Computed values

LaRh2Cu4 (space group I4/mmm, #139) / PBEsol+DMFT / calculated band gap: 0.0 eV